Computed values

wurtzite AlN with 8.33% Zn and 8.33% Si on the cation sublattice, (0001) film, -2% biaxial strain, Al₄₀Zn₄Si₄N₄₈ SQS cell, homogeneous polarization switching via the h-BN-like structure; GGA-PBEsol (remark: not checked against measurements); activation barrier for ferroelectric switching: 569.4 meV per formula unit; energy difference between the reversed and initial states at fixed dopant positions: 0.6 meV per formula unit; spontaneous polarization P_s (half the switched charge along c): 145.4 μC/cm2
wurtzite GaN with 16.7% Ca and 16.7% Ti on the cation sublattice, fully relaxed, one Ga₃₂Ca₈Ti₈N₄₈ SQS, lowest unconstrained polarization switching pathway found for 48 f.u.; r2SCAN+rVV10 (remark: not checked against measurements); activation barrier for ferroelectric switching: 71.4 meV per formula unit
ZnO (wurtzite), Ca content 33.3% of cation sites, fully relaxed, one Zn₃₂Ca₁₆O₄₈ SQS, lowest unconstrained polarization switching pathway found for 48 f.u.; LDA (remark: not checked against measurements); activation barrier for ferroelectric switching: 36.3 meV per formula unit
polar orthorhombic Hf₀.₅Zr₀.₅O₂ (space group 29) with cation-site Y at 6.25% and compensating O vacancies on 1.56% of the O sublattice, ε = -2% (biaxial), (111) film, Hf₁₅Zr₁₅Y₂O₆₃ SQS supercell, uniform P reversal, oxygen moving across the cation planes via a Pbcm structure; LDA (remark: not checked against measurements); activation barrier for ferroelectric switching: 133.3 meV per formula unit; energy difference between the reversed and initial states at fixed dopant positions: 9.3 meV per formula unit; spontaneous polarization P_s (half the switched charge along c): 65.5 μC/cm2
polar orthorhombic ZrO₂ (space group 29) with cation-site Sr at 3.12% and compensating O vacancies on 1.56% of the O sublattice, ε = 0% (biaxial), (001) film, Zr₃₁SrO₆₃ SQS supercell, uniform P reversal, oxygen moving across the cation planes via a Pbcm structure; GGA-PBEsol (remark: not checked against measurements); activation barrier for ferroelectric switching: 135.1 meV per formula unit; energy difference between the reversed and initial states at fixed dopant positions: -0.1 meV per formula unit; spontaneous polarization P_s (half the switched charge along c): 64.6 μC/cm2
polar orthorhombic HfO₂ (space group 29) with cation-site Sr at 3.12% and compensating O vacancies on 1.56% of the O sublattice, ε = 0% (biaxial), (111) film, Hf₃₁SrO₆₃ SQS supercell, uniform P reversal, oxygen moving across the cation planes via a Pbcm structure; r2SCAN+rVV10 (remark: not checked against measurements); activation barrier for ferroelectric switching: 161.7 meV per formula unit; energy difference between the reversed and initial states at fixed dopant positions: -0.1 meV per formula unit; spontaneous polarization P_s (half the switched charge along c): 65.9 μC/cm2; projection of the spontaneous electric polarisation onto the film normal: 38.4 μC/cm2
AlN (wurtzite), Gd content 16.7% of cation sites, (0001) film, -3% biaxial strain, Al₄₀Gd₈N₄₈ SQS cell, homogeneous polarization switching via the h-BN-like structure; GGA-PBEsol (remark: not checked against measurements); activation barrier for ferroelectric switching: 549.0 meV per formula unit; energy difference between the reversed and initial states at fixed dopant positions: 8.5 meV per formula unit
w-AlN with 6.25% Zr and 2.08% compensating vacancies on the cation sublattice, fully relaxed, one Al₄₄Zr₃N₄₈ SQS, lowest unconstrained polarization switching pathway found for 48 f.u.; r²SCAN (remark: not checked against measurements); activation barrier for ferroelectric switching: 77.2 meV per formula unit
Pca21-phase Hf₀.₅Zr₀.₅O₂ doped with 6.25% Y and 6.25% Ga (cation-site basis) and containing 3.12% compensating O vacancies (O-site basis), cell relaxed to zero stress, single Hf₁₄Zr₁₄Y₂Ga₂O₆₂ SQS, all units switched together through Pbcm, oxygen penetrating the cation planes; r²SCAN (remark: not checked against measurements); activation barrier for ferroelectric switching: 156.0 meV per formula unit; energy difference between the reversed and initial states at fixed dopant positions: 47.3 meV per formula unit; spontaneous polarization P_s (half the switched charge along c): 72.1 μC/cm2
polar orthorhombic (Pca21) HfO2, stress-free, lowest unconstrained path found for polarization reversal in 32 formula units; HSE06 on r2SCAN+rVV10 geometries (remark: not checked against measurements); activation barrier for ferroelectric switching: 71.3 meV per formula unit
polar orthorhombic (Pca21) ZrO2 with Lu on 3.12% of the cation sites and Ta on 3.12% of the cation sites, stress-free, one quasi-random Zr30LuTaO64 cell, uniform polarization reversal with oxygen crossing the cation planes, through Pbcm; r²SCAN (remark: not checked against measurements); activation barrier for ferroelectric switching: 144.1 meV per formula unit; energy difference between the reversed and initial states at fixed dopant positions: 0.0 meV per formula unit; spontaneous polarization P_s (half the switched charge along c): 68.1 μC/cm2
AlN (wurtzite), B content 8.33% of cation sites, film orientation (0001), +1% biaxial strain, single quasi-random Al₄₄B₄N₄₈ supercell, lowest unconstrained path located for switching 48 formula units; HSE06 on r2SCAN+rVV10 geometries (remark: not checked against measurements); activation barrier for ferroelectric switching: 78.9 meV per formula unit